scandium trialuminide (Al3Sc) (Pm-3m), Mo(Al)
functional: PBEsol on r²SCAN geometries
remark: not checked against measurements
Mo impurity formation energy, referenced to bulk Mo and bulk Al: 0.92 eV

gas-phase dissociative ionization e⁻ + BCl(NMe3) → BCl + NMe3⁺ + 2 e⁻
functional: r²SCAN-D4//ωB97X-D3(BJ)
remark: not checked against measurements
thermochemical threshold at 0 K: 8.09 eV